r2SCAN meta-GGA gives an O atom (bonded to 2 In and 2 Zn; 3.18 Å from the defect) at an O vacancy (charge +2; the missing O was bonded to 1 Ga and 3 Zn; nearest metals Zn at 2.1 Å, Zn at 2.1 Å, Ga at 2.1 Å, Zn at 2.3 Å and Ga at 3.1 Å) in InGaZnO4 (amorphous) (remark: not checked against measurements; a learned potential made the glass; without the cell's charged background, about 0.2 eV higher per unit of positive charge; with the core hole its sign may differ) an initial-state chemical shift of the O 1s binding energy from its mean in the defect-free film of 0.61 eV and an initial-state O 1s core-level shift (CLS) from the same atom's binding energy in the pristine structure of 0.04 eV.